Calculated properties

Compound & Space group & Case & Functional & Remark & Result \\
\hline
(101) surface of α-cristobalite SiO$_{2}$ with 4.9 Q³ silanols/nm² & - & band of the O-H stretch of hydrogen-bonded OH bonded to Si (one mode per cell) at the reacting site before the step Hf-O-H* + Zr(NMe2)4 → Hf-O-Zr(NMe2)3* + HNMe2 (earlier: HfCl4 binds at O-H and loses Cl as HCl, then H2O replaces the grafted group's Cl with OH, releasing HCl (three times)), 1.6 nm² cell & r²SCAN+rVV10 & not checked against measurements & out-of-plane IR intensity per cell 250 km/mol \\
MgO & Fm-3m & Sc on Mg's site, charge 0, spin 1/2, about D4h symmetry, nucleus: O with 5 Mg at 2.08 to 2.13 Å and 1 Sc at 2.14 Å, 2.14 Å from the atom with the most spin, mean of 2 alike & hybrid DFT (HSE06) & - & a$_{iso}$(¹⁷O) 1.65 MHz; electron–nuclear dipolar coupling constant T for ¹⁷O (A∥ = A$_{iso}$ + 2T) -0.50 MHz; C$_{Q}$(¹⁷O) 0.92 MHz; η$_{EFG}$ 0.00; Voronoi spin population of the atom 0.002 electrons; net p-electron spin within the atom's projector augmented-wave sphere -0.006 electrons \\
water attack on cluster-modeled ZnS (Zn(OH)(H$_{2}$O)$_{2}$-SH) with Zn-S bond rupture in aqueous solution & - & 3 further explicit waters, in pure water, hydrolysis & LC-ωPBE-D3(BJ)/SMD//B3LYP-D4 & this method missed its lab check; includes the metal's uptake of water; the metal may hold too few waters & Gibbs free energy of association of the separated reactants into the reactant complex at 25 °C -8.2 kJ/mol; free-energy barrier from the separated reactants for Zn–O bond formation and Zn–S bond cleavage at 25 °C 59.4 kJ/mol; ΔG(separated reactants → product complex) at 25 °C 58.1 kJ/mol \\
a-In-Ga-O (cation ratio In:Ga = 1:5) & - & Ga atom (bonded to 5 O; 2.40 Å from the defect) at interstitial H (charge +1; as a hydroxyl; nearest metals Ga at 2.4 Å, Ga at 2.5 Å, Ga at 2.7 Å, Ga at 2.7 Å and In at 3.5 Å) & DFT (r2SCAN) & not checked against measurements; a learned potential made the glass; includes a lasting rearrangement of the glass; without the cell's charged background, about 0.2 eV higher per unit of positive charge; with the core hole its sign may differ & initial-state Ga 1s binding energy relative to the average for gallium in the defect-free film 0.11 eV; ΔE$_{B}$(Ga 1s, initial state) with respect to the same site in the defect-free cell 0.01 eV \\
amorphous mixed oxide of indium, gallium and zinc in the atomic proportions 3:1:1 & - & hydroxyl's O at an O vacancy holding two H (charge +2) & r²SCAN ΔSCF & a learned potential made the glass; without the cell's charged background, about 0.2 eV higher per unit of positive charge; some sites include a lasting rearrangement of the glass & O 1s core-level shift (CLS) averaged over 8 sites and referenced to the mean O binding energy in the defect-free film 1.46 eV; XPS binding-energy shift of O 1s from the oxygen average in the defect-free film (lowest value among 8 sites) 0.53 eV; O 1s chemical shift with respect to the average O 1s binding energy in the defect-free film, highest of 8 sites 1.99 eV \\
a free-standing (110) film of 8 cation layers cut from monoclinic (P21/c) Hf0.5Zr0.5O2 & - & Hf and Zr in alternate planes, with 1 × (O added as a peroxide) on each face per 38 Å² cell & r²SCAN+rVV10 & not checked against measurements & average bond length of 3-fold coordinated O at the surface with the higher vacuum level 2.12 Å; mean Bader charge on O atoms coordinated to 3 cations on the higher-vacuum-level face -1.30 e; mean bond length of peroxide O bound to 2 cations (at the face with the higher vacuum level) 2.22 Å; mean Bader charge of peroxide O bound to 2 cations (at the face with the higher vacuum level) -0.69 e \\
amorphous mixed oxide of indium, gallium and zinc in the atomic proportions 2:3:1 & - & O atom (bonded to 1 In and 2 Ga; 2.60 Å from the defect) at an O vacancy (charge +2; the missing O was bonded to 3 In and 1 Ga; nearest metals In at 2.4 Å, In at 2.4 Å, In at 2.5 Å, Ga at 2.6 Å and Ga at 2.6 Å) & HSE06 on r²SCAN geometries & such values missed their lab check; a learned potential made the glass; includes a lasting rearrangement of the glass & NQCC C_Q for ¹⁷O 5.78 MHz \\
Ni$_{2}$Si & Pnma & Zn$_{i}$ defect & PBEsol on r²SCAN geometries & not checked against measurements; it pushes an atom of Si off its site & E$_{sol}$(Zn) vs. bulk Zn 3.81 eV \\
ZnO & P6$_{3}$mc & wurtzite structure, in compression along [2-1-10], other stresses relaxed & DFT (r2SCAN) & past the first instability in r2SCAN & effective elastic modulus of the slowest sound wave at a compressive strain of 14% -0.7 GPa; effective elastic modulus of the slowest sound wave at a compressive strain of 16% -9.3 GPa; effective elastic modulus of the slowest sound wave at a compressive strain of 18% -18.4 GPa; effective elastic modulus of the slowest sound wave at a compressive strain of 20% -29.8 GPa; effective elastic modulus of the slowest sound wave at a compressive strain of 30% -118.7 GPa \\
ZrO$_{2}$($\bar{1}$11) (monoclinic, clean surface) & - & ordered monolayer of the alcohol C8H18O (R-OH → RO* + H*, R = octyl, H* on a surface anion), 2.25 molecules per nm², 1 per cell & rev-vdW-DF2 & not checked against measurements & monolayer formation energy per molecule from the uncoated substrate and the vapor (negative values favorable) -1.99 eV; area-normalized reaction energy with respect to the uncoated substrate and the vapor (negative values favorable) -4.5 eV/nm² \\
ordered In$_{0.5}$Al$_{0.5}$P & P$\bar{4}$m2 & Ge$_{In}$ defect & DD-RSH-CAM & a lower state may be missing; this method missed its lab check on levels & zero-phonon line for hole capture in charge state 0 1.96 eV; reorganisation energy λ for hole capture by a centre of charge 0 0.21 eV; mean phonon energy ħω for hole capture at q = 0 40 meV; S (Huang–Rhys, lower bound) for h⁺ capture at q = 0 5.4; classical activation barrier to radiationless hole capture at a centre of charge 0 3.59 eV; free-to-bound emission peak (radiative hole capture, initial q = 0) 1.75 eV \\
bare, unpassivated (001) surface of the monoclinic polymorph of HfO$_{2}$ & - & O atom (bonded to N, and to 2 Hf of the surface) of intact adsorbed N2O, coverage 0.95 per nm² & HSE06 ΔSCF on r²SCAN+rVV10 geometries & its lab check passed, but had no case like this; the surface is metastable, as it has a lower form & BE(O 1s) relative to E$_{vac}$ of the surface prior to adsorption (single-line experimental calibration) 538.12 eV; ΔE$_{B}$(O 1s) relative to the substrate line 2.07 eV \\
Ru(10$\bar{1}$0) with N at the transition state for inward diffusion & - & the most weakly bound atom of an adsorbed layer of 4.3 N atoms/nm² (3 per cell), with the others left on the surface, between its most stable site on the surface and that up to 2.15 Å deep & rev-vdW-DF2 & - & N height above the topmost atoms of the clean surface -0.44 Å; nearest-neighbor N–Ru distance 1.82 Å; distance from N to its nearest N neighbor in the adlayer 3.14 Å; Bader effective charge of N -0.91 e \\
Ge–Si bond cleavage in Ge(OH)$_{3}$-SiH$_{3}$ (a cluster model of SiGe) by HF in aqueous solution & - & 3 further explicit waters, etchant at 1 mol/L, associative path & PBE0-D3(BJ)/SMD//B3LYP-D4 & this method missed its lab check & Gibbs free energy of association of the separated reactants into the reactant complex at 25 °C 11.8 kJ/mol \\
thermal ALD of NbSi2 on Si-terminated NbSi2(10-12) from NbH3Cp2, then SiH4 & - & doses: 10 Pa for 2 s then 100 Pa for 10 s, with 5 s purges & a mean-field microkinetic model on rev-vdW-DF2 (worse than guessing on published processes) & this model missed its lab check; the model has no sink for the precursor's carbon, so any that stays limits growth; saturation is unsure, as dense layers rebuild the surface; no growth of NbSi2; that may be false, as this functional puts deposition too far uphill & net per-cycle Nb growth at 100 °C 0.00 atoms/nm²; net per-cycle Si growth at 100 °C 0.00 atoms/nm² \\
Si(100)-2×1 saturated with one OH and one H per dimer (OH groups aligned on one side of the row) & - & band of the Si-O stretch of OH bonded to Si (mixed with the motion of the slab's own bonds; 4 modes per cell), 1.2 nm² cell & rev-vdW-DF2 & - & mean harmonic wavenumber weighted by IR intensity 794 cm-1 \\
elementary step *CH$_{3}$CH(CH$_{3}$)OH → *CH$_{3}$CH(CH$_{2}$)OH + *H on Ir(111) in the presence of 1.9 adsorbed MeCp per nm² & - & 1.61 nm² cell & harmonic transition-state theory on rev-vdW-DF2 & this method missed its lab check on clean surfaces' barriers; any barrier to entering the layer is left out; may be too fast, as any rise to the separated fragments isn't counted & decadic logarithm of the reactive sticking coefficient at 300 °C in the absence of blocking by the layer -5.1 \\
GaN & - & N$_{i}$-Fe$_{Ga}$ complex, charge 0, spin 2, about Cs symmetry, nucleus: Fe with 5 N at 1.77 to 2.06 Å, part of the defect and with the most spin & DD-PBE0 on HSE06 geometries & transition-metal guests' couplings missed their lab check; the orbital term is left out, and may be large & isotropic component of the ⁵⁷Fe A tensor -14.3 MHz; anisotropic ⁵⁷Fe hyperfine coupling constant b (A∥ = a + 2b) -3.64 MHz \\
chlorinated rutile TiO2(110), with 2.6 terminal Cl and 2.6 bridging Cl per nm² & - & O atom (bonded to H and C; donating an H bond to O) of intact adsorbed HCOOH, coverage 0.87 per nm² & HSE06 ΔSCF on r²SCAN+rVV10 geometries & not checked against measurements & BE(O 1s) − BE(O 1s of O bonded to H and C in gaseous HCOOH) -0.86 eV \\
cubic SiC (3C, F-43m) with 3.12% of the silicon atoms replaced by vanadium (1.5×10²¹ cm⁻³) & - & periodic array of neutral dopants, at the undoped r2SCAN lattice, site symmetry -42m, no spin-orbit coupling & HSE06 on r²SCAN geometries & not checked against measurements; another form is close in energy, and other methods may prefer it & M$_{tot}$ per dopant 1 μB; local spin moment m_V 1.00 μB; magnetic moment on the atoms neighboring V -0.09 μB \\
AlN & - & S$_{N}$-O$_{N}$ complex, charge +1, spin 1/2, about C1 symmetry, nucleus: N with 4 Al at 1.86 to 1.90 Å, 1.86 Å from the atom with the most spin & hybrid DFT (HSE06) & this charge is never the stable one & net p-electron spin within the atom's projector augmented-wave sphere 0.029 electrons \\
H transfer to the surface (Si$_{3}$H$_{8}$* → SiH$_{3}$SiHSiH$_{3}$* + H*) on the Si-terminated Mo$_{3}$Si(110) slab with a preadsorbed Cl layer of 8.9 atoms nm⁻² & - & 1.35 nm² cell & harmonic transition-state theory on RPBE//rev-vdW-DF2 & the saddle has no imaginary mode on a rigid slab; the layer rearranges into a higher form than its reference, and a lower one may exist; the barrier may be too low, as DFT didn't follow the whole path; the saddle is mainly another motion than the bond's breaking & decadic logarithm of the reactive sticking coefficient at 300 °C in the absence of blocking by the layer -41.3 \\
InGaZnO$_{4}$ & - & O primary knock-on atom (PKA), layered, Ga/Zn-ordered structure, axes b < a < c, bonded to 2 Ga and 2 Zn, 182-atom cell at 0 K, kicked along [0.08 1 0.03], 40° from pointing at a bonded neighbour, on a line that passes 0.6 Å from the O atom 3.2 Å ahead, one trajectory after a recoil of 17.2 eV & RPBE on r²SCAN geometries & not checked against measurements & stored energy E$_{stored}$ of the displacement damage after structural relaxation 5.38 eV \\
arsenic-doped InP (F-43m) with a dopant concentration of 3.1×10²⁰ atoms/cm³ (1.56% of the phosphorus replaced) & - & periodic array of neutral dopants, at the undoped r2SCAN+rVV10 lattice, no spin-orbit coupling & TASK on r²SCAN geometries & not checked against measurements & number of free carriers per dopant atom in the host bands 0.00 \\